* MoTe2, Sb substituting for Te in a sheet, 4.17% Sb: GGA-PBE thickness d from the bottommost to the topmost atom 3.775 Å, mean dopant–neighbour distance over the 3 closest atoms 2.790 Å, change in the in-plane area per atom -0.482 %
* hafnium zirconium oxide (HfZrO$_{4}$) in Pmmn, orthorhombic, (010)-oriented surface, 7.2 Å thick layer: HSE06@PBE ionisation energy 7.06 eV
* Cd3HgSeS3 in Pm: GGA-PBE hole effective mass m$_{h}$* harmonically averaged over directions 0.192 m_e, energy of mixing ΔE$_{mix}$ (reference states: Cd$_{3}$HgSe$_{4}$ and Cd$_{3}$HgS$_{4}$, both in space group Pm) 8.254 meV per atom
* Ge$_{3}$C in P6$_{3}$mc, hexagonal, neutral missing germanium atom (next to 3 C), 32-site supercell: AM05 (remark: doubtful) DOS near E$_{F}$ (about ±0.4 eV) 0.196 states/eV per atom
* SnPtS$_{2}$Se$_{2}$ in Pm, monoclinic, 2D slab, 2-layer slab: rev-vdW-DF2 (remark: doubtful) ionisation energy 5.32 eV
* Zn$_{4}$TeSe$_{3}$ in P$\bar{4}$3m, cubic: GGA-PBE computed energy band gap 0.95 eV
* tungsten niobium oxide (WNbO$_{4}$) in P$\bar{6}$m2, hexagonal, aluminum replacing niobium, on 1 of 4 sublattice sites: r²SCAN (remark: doubtful: it includes the strain energy of another functional's geometry) ΔE$_{sub}$ 0.65 eV
* Hf$_{2}$ZrCN$_{2}$(10$\bar{1}$0) slab in P$\bar{3}$m1, trigonal, 11.2 Å thick layer: GGA-PBEsol specific surface energy 3.10 J m-2